Calculated properties

- TlAsH2Cl8 in P-1, #2: r²SCAN+rVV10 heat of formation -0.75 eV per atom